With HSE06 hybrid DFT, we obtain for Sc$_6$PtS$_2$ (#189) a calculated VBM–CBM gap of 0.0 eV.
Calculations on K$_3$RbAl$_4$As$_4$O$_2$ (#1) with DFT (PBEsol) yield a volume of 23 Å³/atom.
Calculations on a free-standing 2D crystal of InGa$_5$Te$_4$S$_2$ (#8) (3 layers) with rVV10 yield a harmonic mean of the directional hole effective masses of 1.267 m0.
With HISS, we obtain for the (10$\bar{1}$0) surface of Sc$_4$PdCu$_2$Ga (#166) (5.3 Å film) a DOS within ~0.2 eV of E$_F$ of 0.618 states/eV per atom.